Calculated properties

compound & symmetry & functional & E$_{form}$ [eV atom⁻¹] \\
\hline
As1 Ba4 Se2 & Cmcm, #63 & r2SCAN+rVV10 & -1.79 \\
Co1 Pd8 Zn2 & C2/m, #12 & DFT-r2SCAN & -0.24 \\
MgAg3Al & P21/c & DFT-r2SCAN & -0.11 \\
Al2 Cu1 Pd1 & P4/mmm, #123 & DFT-r2SCAN & -0.57 \\